With optB86b-vdW, we obtain for trigonal discandium carbide (Sc2C) (P-3m1) a density of electronic states g(E) within roughly 0.4 eV on either side of the Fermi level of 0.849 states/eV per atom.

With DFT (LDA), we obtain for a (010)-oriented surface of orthorhombic La2Cu2O5 (Pbam) (15.6 Å thin film) (remark: doubtful: it includes the strain energy of another functional's geometry) a surface energy of 0.86 J/m².

Calculations on monoclinic Mg3HfNi8 (Cm) with DFT-PBEsol yield a density of electronic states g(E) within roughly 0.4 eV on either side of the Fermi level of 0.883 states/eV per atom.

Calculations on a (001)-oriented surface of orthorhombic La2PtPd2 (Immm) (12.1 Å thin film) with hybrid DFT (HSE06) (remark: doubtful: it includes the strain energy of another functional's geometry) yield a surface energy of 1.38 J/m².

With DFT (r2SCAN), we obtain for a (100)-oriented surface of tetragonal SrAgTeF (P4/nmm) (4.3 Å thin film) an EA of 2.86 eV.

Calculations on a substitutional F impurity at the O site (site 2 of 6) in orthorhombic NbTi3O8 (Pmm2) (1-in-16 replacement) with DFT-PBEsol yield a density of electronic states g(E) within roughly 0.4 eV on either side of the Fermi level of 0.589 states/eV per atom.

Calculations on the (11-20) surface of GdAl2Si2 (P-3m1) (8.3 Å film) with hybrid DFT (HSE06) yield a WF of 4.04 eV.

With DD-r2SCANH, we obtain for Au substituting for W in WO3 (P-421m) (1 in 8) a calculated HOMO-LUMO gap of 0.000 eV.